Simulation summary

β-SiC, Cr-on-Si substitution, neutral, 2 unpaired electrons, 1e20 defects/cm³ / r²SCAN + T-matrix and Boltzmann transport (remark: this method missed its lab check; leaves out scattering by the defect's spin or reorientation; may not be converged in the phonon mesh) / κph at 300 K for a 20 nm phonon-boundary scattering length: 30.9 W/m·K / κph at 300 K for a 100 nm phonon-boundary scattering length: 70.7 W/m·K / κph at 300 K for a 1000 nm phonon-boundary scattering length: 134 W/m·K